crystal	symmetry	functional	ΔE_mix vs. Fd-3m SrY2O4 and Fd-3m CaY2O4 [meV atom⁻¹]
CaO8SrY4	F-43m, cubic	DFT (LDA)	2.358